DFT results

r²SCAN on r²SCAN+rVV10 geometries gives the reaction Si-O + NH3 → Si-NH2 + H-O of one molecule with one Si-O bond in porous organosilicate glass (SiCOH) with two methyl groups to three Si (modelled as Si27C18O45H54) (at one 1.63 Å bond picked for a low product, with the attacked Si bonded to 3 O and 1 C, and the leaving O to 2 Si at an angle of 138° to the bond) (remark: the same calculation in r2SCAN+rVV10 missed its lab check on reaction energies; the glass is a bond-switching model) an energy change on reaction, starting from the free gas and the gas-free glass (negative when favoured) of 0.29 eV.

DD-PBE0 gives O interstitial in an amorphous Ga-Zn mixed oxide (Ga:Zn = 1:1 by moles of metal) (site relaxing to an O–O peroxide dimer in the 0 charge state, with neighbors Ga at 1.91 Å and Zn at 2.00 Å on one end, Ga at 1.89 Å and Zn at 2.32 Å on the other) (remark: a learned potential made the glass; not checked against measurements, and a related check on crystals missed; a single hole may be bound too weakly; one site in one model; a lower form of another sort isn't counted) a correlation energy U including structural relaxation of -1.22 eV.